We ran r²SCAN on CaZnBi2 (P4/nmm, no. 129) and found that its formation energy per atom is -0.46 eV/atom.

We ran phonons at Γ and the response to a field (r2SCAN) on half-Heusler LiGaSi and found that its DC dielectric constant specified in the AMSET settings is 19.8 and its effective polar optical phonon energy is 43 meV.

When Y4ZnGa3 (Imm2, no. 44) is calculated with r²SCAN, the calculated density is 5.49 g/cm3, the energy above the convex hull of competing phases is 12 meV atom⁻¹, the cohesive energy of the solid is 3.98 eV/atom and the density of states at the Fermi level is 0.57 per eV per atom.

When the (100) surface plane of SrAu2Ga2 (P4/nmm, no. 129) is calculated with r²SCAN, the γ_surf is 0.87 J m⁻².